Ga3AlN4 in Cm, Ga_{Al}, in the growth regime where the defect forms most readily by r2SCAN with HSE06 band edges → formation energy with Fermi level at valence band top (charge 0) 0.04 eV